LAK on r²SCAN geometries run on a-InGaZnO4 model prepared by cooling at 270 K/ps, Zn atom (bonded to 4 O at 1.94 to 2.10 Å), defect-free, quenched sample 3 (remark: such values missed their lab check; a learned potential made the glass) finished: ⁶⁷Zn quadrupolar coupling constant C_Q = 25.6 MHz